First-principles data

TiCo₂Al (P4/mmm, no. 123); DFT (r2SCAN); density of states within about 0.2 eV of the Fermi level 0.298 states/eV per atom; mean Fermi velocity 4.591 10⁵ m/s; spin polarisation near the Fermi level 94.64 %; shear modulus (Hill average) 112.1 GPa; Young's modulus (Hill average) 277.6 GPa; elastic constant C11 337.2 GPa
PtPd₃Ge₂Si₂ (Pm, no. 6); DFT (PBEsol); volume 15.3 Å³/atom
Ta6AlSi (Pm-3); SevenNet-l3i5 (machine-learned potential); longitudinal speed of sound in a polycrystal 4.402 km/s; transverse speed of sound in a polycrystal 2.231 km/s; elastic Debye temperature 288.7 K
ordered TiSi₀.₅Ge₁.₅ (C222, no. 21); DFT (PBEsol); volume 15.1 Å³/atom
InBSb₂ (R3m, no. 160), at p = 1.5 GPa; r2SCAN+D4 (remark: doubtful); mean Fermi velocity 4.367 10⁵ m/s
NbAs (I41md), +3% uniaxial strain along [100]; DFT (PBEsol); energy relative to the unstrained cell 8.703 meV/atom; uniaxial stress, positive in tension 5.431 GPa
Hf₄CrCN₄ (R3m, no. 160); DFT (PBEsol); density 12.70 g/cm³; mean distance to the nearest neighbour 2.201 Å; lattice constant a 3.172 Å; lattice constant c 37.56 Å; mean distance from the Cr site to its 6 nearest neighbours 2.118 Å
Pt₁₀HgPbSi₂ (Pmmm, no. 47), biaxial ε∥ = -0.5%, (100) plane; PET-OMat-S (machine-learned potential); energy relative to the unstrained cell 0.414 meV/atom; mean in-plane stress, positive in tension -0.838 GPa
GaTe, 2D sheet; DFT-LDA; electron affinity 3.83 eV
InAlPAs (Pm, no. 6), uniaxial [010] strain of -1.5%; DFT (r2SCAN) (remark: doubtful); mean electron mass 0.34 m_e
ordered Ge₁.₅Si₁.₅N₄ (C2, no. 5), uniaxial [100] strain of +1.2%; DFT (PBE); energy relative to the unstrained cell 1.516 meV/atom; uniaxial stress, positive in tension 3.960 GPa
marcasite FeS₂, uniaxial [001] strain of -1.6%; PBE0; calculated band gap 2.70 eV